Computed values

Task: estimate the HSE06 result for ordered PbI1.5Br0.5 (No. 186).
Answer: computed electronic band gap 2.96 eV

Task: estimate the r2SCAN result for LiMgN (Pnma).
Answer: absolute value of eQV_zz/h at the magnesium nucleus 4.73 MHz, highest zero-field quadrupole resonance frequency of the Mg nuclei 1.34 MHz, electric field gradient Vzz at N 0.80 ×10²¹ V/m², ηQ(N) 0.03, absolute value of eQV_zz/h at the nitrogen nucleus 0.395 MHz and highest zero-field quadrupole resonance frequency of the N nuclei 0.299 MHz